Simulation summary

Within rev-vdW-DF2//r²SCAN+rVV10, the reaction CH3* + H* → CH4(g) (recombinative desorption) at two neighbouring top atoms (Ga-CH3 and Ga-H) on GaN (0001) (otherwise H-covered, in-plane strain: −1.5%) (H on three top atoms in four, 1.02 nm² cell) (remark: not checked against measurements) is found to have an overall reaction energy, products separated of 1.94 eV, a pre-desorption reaction energy (to adsorbed products) of 1.80 eV and a ΔE_des of the gaseous product of 0.14 eV. Within r²SCAN+rVV10//rev-vdW-DF2, the reaction SiBr2Cl2* → SiBrCl2* + Br* on Si-terminated tetragonal WSi2(112) (remark: not checked against measurements) is found to have a ΔE of reaction with adsorbates at infinite separation of -1.76 eV. Within optB88-vdW//rev-vdW-DF2, the reaction Al(CH3)2* + TaCl5* → Al(CH3)2Cl* + TaCl4* on Al-terminated Al3Ta(110) (remark: this method puts whole depositions too far uphill; the program warned about an electronic state) is found to have a ΔE of reaction with adsorbates at infinite separation of -1.34 eV. the reaction Ni(CH2CHCH2)(Cp)* + H* → Ni(Cp)* + CH3CHCH2* on Ni/Si-terminated NiSi(111) was studied in rev-vdW-DF2 (remark: this method puts whole depositions too far uphill), where its ΔE of reaction with adsorbates at infinite separation equals -2.06 eV. the reaction Ru(cymene)* → Ru(cyclo[C(C(CH3)2)CHCHC(CH3)CHCH])* + H* on Ru(10-11) (cymene: p-cymene) was studied in r²SCAN+rVV10//rev-vdW-DF2 (remark: this method puts whole depositions too far uphill), where its ΔE of reaction with adsorbates at infinite separation equals -0.90 eV. the step NH3* + O* → NH2* + OH* on Mo(110) with a preadsorbed O coverage of 10.7 nm⁻² (1.12 nm² cell) was studied in rev-vdW-DF2 (remark: not checked against measurements; the layer has a lower arrangement that the search missed), where its ΔE of reaction with adsorbates at infinite separation equals 0.22 eV. Within rev-vdW-DF2//r²SCAN+rVV10, the reaction O-H* + Hf(MeCp)2Me2 → O-Hf(MeCp)2Me* + CH4 (Hf(MeCp)2Me2 = dimethylbis(methylcyclopentadienyl)hafnium) at a full inhibitor layer of aniline (bound by aniline + OH* → C6H6N* + H2O; 4.2 per nm²), less one molecule per cell, on amorphous HfO2 with 6.7 OH per nm² (1.19 nm² cell) (remark: not checked against measurements; a surface atom is drawn up, over an unknown barrier; one patch of a glass that a learned potential made) is found to have a reaction energy with the products still adsorbed, referenced to the separated reactants of -0.13 eV and an energy of the separated products relative to the separated reactants of -0.27 eV. Within HSE06-D3(BJ)//r²SCAN+rVV10, the reaction SiH3* → SiH2* + H* (decomposition of an adsorbed fragment; the group's H moves to a surface C atom that is two bonds from its site) at two neighbouring atoms of a step's edge (C-SiH3 and bare C) on otherwise H-covered 4H-SiC(0001) with bilayer steps (2.62 nm² cell) (remark: not checked against measurements) is found to have a reaction energy of -0.81 eV. Within RPBE//rev-vdW-DF2, the Ni(CH2CHCH2)_ads → Ni_ads + CH2CHCH2_ads step on the Si-terminated NiSi2(111) surface (remark: this method puts whole depositions too far uphill) is found to have a ΔE of reaction with adsorbates at infinite separation of 0.30 eV. Br atom transfer from adsorbed SiHBr3 to the Si-terminated C54-TiSi2(111) surface, leaving SiHBr2* was studied in RPBE//rev-vdW-DF2 (remark: not checked against measurements), where its ΔE of reaction with adsorbates at infinite separation equals -0.48 eV. The reaction Sn (second layer) + Si (top layer) → Sn (top layer) + Si (second layer) (direct exchange between the top two layers; the two bonded atoms swap places directly, with no adatom or vacancy to help) on H-terminated Si(001)-(2×1) (2.36 nm² cell) was studied in HSE06-D3(BJ)//r²SCAN+rVV10 (remark: not checked against measurements), where its reaction energy equals 0.05 eV. Within rev-vdW-DF2, the bimolecular surface step on Al/Ni-terminated NiAl(110) that takes Ni(tmeda)Cl2* + AlH(CH3)2* to Ni(tmeda)Cl* + AlH(CH3)2Cl* (tmeda: tetramethylethylenediamine) (remark: this method puts whole depositions too far uphill) is found to have a ΔE of reaction with adsorbates at infinite separation of -0.55 eV. Within r²SCAN+rVV10, the reaction OH* + tBuCOOH → O2CtBu* + H2O (tBuCOOH = pivalic acid) on amorphous Al2O3 with 7.2×10¹⁴ OH/cm² (1.11 nm² cell) (remark: not checked against measurements; one patch of a glass that a learned potential made; the slab has a lower form) is found to have a reaction energy with the products still adsorbed, referenced to the separated reactants of -1.40 eV and a reaction energy from the separated reactants to the separated products, with the surface annealed of -0.49 eV. Within optB88-vdW//r²SCAN+rVV10, the reaction MeSO3H → O3SMe* + H* (by O-H scission, opening one of the surface's Si-O bonds; MeSO3H = methanesulfonic acid) on methylated a-SiO2 slab modeling SiOCH, bearing 2.8 Si-CH3 groups and 1.4 OH groups per nm² (1.45 nm² cell) (remark: not checked against measurements; one patch of a glass that a learned potential made; the slab may have a lower form) is found to have a reaction energy with the products still adsorbed, referenced to the separated reactants of 0.31 eV. the reaction Ti(N(CH3)2)* + H* → Ti* + HN(CH3)2* on Si-terminated TiSi(210) (axes b < c < a) was studied in optB88-vdW//rev-vdW-DF2 (remark: this method puts whole depositions too far uphill), where its ΔE of reaction with adsorbates at infinite separation equals 0.57 eV. The reaction BCl3 → BCl2* + Cl* (dissociative adsorption) on bare Si(100), with buckled dimers (p(2×2)) (1.18 nm² cell) was studied in RPBE//r²SCAN+rVV10 (remark: not checked against measurements), where its reaction energy ΔE (separated reactants → product) equals -1.30 eV and its reaction energy (from the separated reactants to the product, at the best site found) equals -1.57 eV. Within optB88-vdW//rev-vdW-DF2, scission of surface-bound CH2C into surface-bound CH2 and a carbon adatom on the Si termination of NbSi2(10-12) (remark: not checked against measurements) is found to have a ΔE of reaction with adsorbates at infinite separation of 0.36 eV. Within optB88-vdW//rev-vdW-DF2, the reaction Mo((CH3)3CN)* → Mo* + (CH3)3CN* on Si-terminated hexagonal MoSi2(10-11) (remark: this method puts whole depositions too far uphill) is found to have a ΔE of reaction with adsorbates at infinite separation of 0.39 eV. The reaction [CH3O3S]* + HfCl4 → Cl* + [CH3O3S]HfCl3* at a full inhibitor layer of methanesulfonic acid (bound by MeSO3H → CH3SO3* + ½ H2; 6.1 per nm²) on bare (110) face of tungsten (1.48 nm² cell) was studied in rev-vdW-DF2//r²SCAN+rVV10 (remark: not checked against measurements; a product has no bond to the surface, and might desorb), where its reaction energy with the products still adsorbed, referenced to the separated reactants equals -0.27 eV. Within rev-vdW-DF2//r²SCAN+rVV10, the reaction N-H* + MoCp2H2 → N-MoH(C5H5)2* + H2 (MoCp2H2 = bis(cyclopentadienyl)dihydridomolybdenum) at a full inhibitor layer of acetylacetone (enol) (bound by Hacac + NH2* → C5H7O2* + NH3; 3.4 per nm²), less one molecule per cell, on amorphous Si3N4 with 4.3 NH2 and 4.3 NH per nm² (1.16 nm² cell) (remark: not checked against measurements; its edge-sharing tetrahedra may be unusually reactive; one patch of a glass that a learned potential made; the separated products may be too high; the slab has a lower form) is found to have an energy of the separated products relative to the separated reactants of 1.06 eV. the fragmentation of adsorbed Co(CH2CHCH2)(CO) into Co(CH2CHCH2) and CO adspecies on Si-terminated CoSi2(111) was studied in rev-vdW-DF2 (remark: this method puts whole depositions too far uphill), where its ΔE of reaction with adsorbates at infinite separation equals -0.35 eV. Within RPBE//rev-vdW-DF2, the reaction Co(CH2CHCH2)* → Co* + CH2CHCH2* on Co/Si-terminated CoSi(100) precovered with 8.5 SiCl per nm² (1.17 nm² cell) (remark: this method puts whole depositions too far uphill; the layer rearranges into a higher form than its reference, and a lower one may exist; the program warned about an electronic state; an adsorbed state may be short-lived; the search may have missed a lower arrangement of the layer) is found to have a ΔE of reaction with adsorbates at infinite separation of -1.25 eV. Within RPBE//rev-vdW-DF2, the step in which adsorbed RhCl(CO)2 and adsorbed AlI3 react to give adsorbed AlClI3 and adsorbed Rh(CO)2 on Al/Rh-terminated RhAl(110) (remark: this method puts whole depositions too far uphill) is found to have a ΔE of reaction with adsorbates at infinite separation of -0.56 eV. Within RPBE//r²SCAN+rVV10, the reaction MoOCl4 → MoOCl3* + Cl* (dissociative adsorption) on Cu(111) surface, no adsorbates or surface termination groups (0.88 nm² cell) (remark: not checked against measurements) is found to have a reaction energy from separated reactants to product of -0.46 eV and a reaction energy ΔE, separated reactants → product, at the most favorable site found of -0.50 eV.